At the DFT (r2SCAN) level, Ti2FeCoSb2 in P-4m2 shows a lattice constant a of 4.179 Å and a lattice constant c of 5.917 Å. According to DFT (r2SCAN), La3NiCu3 in C2/m has a lattice constant a of 10.75 Å, a lattice constant b of 4.006 Å, a lattice constant c of 15.73 Å, a density of 6.946 g/cm³, a mean distance to the nearest neighbour of 2.702 Å and a β of the conventional cell of 109.8 °. According to r²SCAN+D3(BJ), ordered WVS2.5Se1.5 in P3m1 has a lattice constant a of 3.220 Å and a lattice constant c of 24.94 Å. According to DFT (r2SCAN), NiAl2 in C2/m has a lattice constant a of 13.34 Å, a lattice constant b of 2.779 Å, a lattice constant c of 4.460 Å, a density of 4.706 g/cm³, a mean distance to the nearest neighbour of 2.477 Å and a β of the conventional cell of 106.0 °. According to DFT (r2SCAN), V4CrMn in P4/mmm has a lattice constant a of 2.890 Å, a lattice constant c of 8.865 Å, a density of 6.967 g/cm³, a mean distance to the nearest neighbour of 2.485 Å and a mean distance from V to its 14 nearest neighbours of 2.696 Å. At the DFT (r2SCAN) level, Y3ScIn4 in P4/mmm shows a lattice constant a of 3.683 Å, a lattice constant c of 14.99 Å, a density of 6.296 g/cm³, a mean distance to the nearest neighbour of 3.188 Å and a shortest distance between two atoms of 3.088 Å. According to r²SCAN+D3(BJ), Cl substituting for S (ClS) (next to 3 Ti) in TiPtS4 in P-3m1 (site fraction 1/16) has a lattice constant a of 3.480 Å, a lattice constant c of 11.03 Å, a mean distance from the doped site to its 3 nearest neighbours of 2.553 Å and a change in volume per atom of 0.810 %. According to DFT (r2SCAN), In substituting for Mg in MgScZrIr in F-43m (1 in 8) has a lattice constant a of 6.714 Å, a mean distance from the doped site to its 8 nearest neighbours of 2.920 Å and a change in volume per atom of 0.674 %.